Fe4Al3Si (P4/mmm), (110) surface, 7.9 Å film
functional: r2SCAN
work function: 4.63 eV

FeNiSnO4 (Imma), neutral Ni-on-Sn antisite, 28-atom cell, from the pure elements
functional: r2SCAN
remark: doubtful: the run may have ended in a false, metastable or unconverged electronic or spin state
formation energy: -0.02 eV

BaCaPt3Cu (R3m)
functional: SevenNet-0 (machine-learned potential)
bulk modulus: 113 GPa

Mg2GeSi2O8 (C2/m), neutral Mg vacancy, 26-atom cell
functional: PBEsol+SOC
net spin moment of the cell: 2 μB
largest spin moment on one atom: 0.674 μB
largest orbital moment on one atom, in size: 0.008 μB

InVSe2 (P-6m2), (11-20) facet, 6.6 Å film
functional: PBEsol
work function: 4.60 eV

SrCaAu2Zn2 (P-3m1), (11-20) facet, 4.5 Å film
functional: PBEsol
density of states within about 0.2 eV of the Fermi level: 0.667 states/eV per atom

InGaAl4P6 (P3m1), neutral Al vacancy (site 2 of 4), 36-atom cell
functional: HSE06
calculated widest gap near the Fermi level: 0.982 eV
calculated gap between filled and empty levels: 0.093 eV
net spin moment of the cell: 3 μB
largest spin moment on one atom: 0.408 μB

HfZrIr4Zn2 (P4/mmm), Ta at the Zr position, 1 in 4
functional: r²SCAN+SOC
remark: doubtful: it includes the strain energy of another functional's geometry
substitution energy: 0.65 eV